Computed values

r²SCAN run on tetragonal NiPd2Zn3 [P4/mmm] finished: ρa(300 K) = 6.7 micro-ohm cm, ρ (I ∥ c) at 300 K = 4.8 micro-ohm cm
r²SCAN run on orthorhombic Mg2CdSeS2 [Cmc21] finished: dE_g/dT due to thermal expansion at 300 K = -0.05 meV/K, lattice expansion contribution to the zero-point renormalization of the band gap = -20 meV, thermal expansion contribution to the band gap renormalization at 300 K (including zero-point expansion) = -24 meV
r²SCAN run on scheelite lanthanum niobate finished: static k value = 16.8; vs experiment: LaNbO4 (phase not stated): static permittivity = 19.3 (ceramic, sintered at 1250 C)
HSE06 + SOC run on Ba3SrTi4O12 [I4mm], holes finished: highest power factor normalised by the relaxation time at 300 K = 13 ×10¹⁰ W/(m K² s), highest power factor normalised by the relaxation time at 600 K = 29 ×10¹⁰ W/(m K² s), highest power factor normalised by the relaxation time at 900 K = 48 ×10¹⁰ W/(m K² s)
r2SCAN and r2SCAN+rVV10 run on orthorhombic lithium formate monohydrate [Pna21] (remark: signs depend on the cell's orientation) finished: ionic Pockels coefficient r13 = -1.19 pm/V, ionic Pockels coefficient r42 = -1.40 pm/V, ionic Pockels coefficient r33 = 0.72 pm/V, ionic Pockels coefficient r51 = -0.37 pm/V, ionic Pockels coefficient r23 = 0.32 pm/V
r²SCAN run on SrSiO3 [Pna21], at 600 K finished: frequency at which the normalised accumulated lattice thermal conductivity reaches 50% = 52 cm^-1, frequency at which the normalised accumulated lattice thermal conductivity reaches 90% = 474 cm^-1
GGA-PBEsol run on cubic La3GdO [Pm-3m] finished: Drude plasma frequency for carriers of each spin separately = 2.6 eV, N(EF) per spin = 0.51 per eV per atom, electron–phonon coupling constant λ for each spin channel = 0.54, transport e-ph coupling strength for each spin direction = 0.53
r2SCAN+U run on K2NiF4-type rubidium tetrafluoromanganate(II) finished: max. phonon frequency = 473 cm^-1, highest zone-center longitudinal optical phonon frequency = 444 cm^-1, mean phonon frequency = 179 cm^-1, Debye characteristic temperature from the first moment of the phonon spectrum = 343 K, largest phonon band gap = 0 cm^-1, E_ZPE = 33.2 meV/atom